Computed values

Ga₉Y₂Ca in P4/mmm, tetragonal / r2SCAN / ρλ along the worst axis 10.8 ×10⁻¹⁶ Ω m²
Cs3AlSb2 in Ibam / r2SCAN with spin–orbit coupling / r2SCAN+SOC band gap 0.98 eV
Mo₂Tl₃KO₈ in P-3m1, trigonal / r2SCAN with spin–orbit coupling / valence-band spin splitting Δ_v 0.00 meV / valence-band linear Rashba/Dresselhaus spin-splitting coefficient 0.00 eV Å / SOC-induced conduction-band spin splitting 0.00 meV / CB spin-splitting coefficient α 0.00 eV Å
HfIrPdGa in I-4m2 / r2SCAN / lightness in the CIE L*a*b* color space 78 / color coordinate a* 1 / b* value 0.00 / CIELAB chroma 1
RhBa₆P₂Cl₃ in C2/m, monoclinic / r2SCAN+rVV10 / energy above hull (E_hull) 0.0 meV atom⁻¹ / cohesive energy E_c 4.28 eV per atom / volumetric mass density 4.47 g/cm^3
Tm₂BaTe₄ in Pnma, orthorhombic / HSE06 (remark: 4f levels left out) / calculated bandgap energy 1.34 eV
Ga₃AgY₃ in C2/m, monoclinic / r2SCAN / average QTAIM charge of Y 1.61 e / average QTAIM charge of Ag -1.03 e / average QTAIM charge of Ga -1.27 e
Ag₅Pt₅Ca₂ in Pmmm, orthorhombic / r2SCAN / imaginary dielectric function ε_2 (interband only) at 3 eV 10 / imaginary dielectric function ε_2 (interband only) at 5 eV 4.6